Calculated properties

Task: estimate the transition-state theory on r2SCAN+rVV10 result for the reaction Hf(NO3)4 → HfN4O12* (with its ring open) at a full inhibitor layer of butanethiol (bound by BuSH → C4H9* + S* + ½ H2; 2.7 per nm²) on W(110) (clean surface) (surface cell area 1.48 nm², p = 10 Pa) (remark: not checked against measurements; an upper limit; with estimated vibrations).
Answer: lg of the reactive collision probability at the surface at 250 °C 0.0

Task: estimate the HSE06+D3(BJ)//r2SCAN+rVV10 result for Pd_1 on monolayer MoS2 (remark: the same calculation in r2SCAN+rVV10 missed its lab check on metal adatoms).
Answer: adatom binding energy relative to the free atom (negative = bound) -2.274 eV